Computed values

According to DFT-r2SCAN, Hf$_{2}$ZrNbN$_{4}$ (Cmmm) (-1.5% uniaxial strain along [001]) has a longest distance from N to its first shell of neighbours of 2.268 Å and a mean transverse strain of 0.424 %.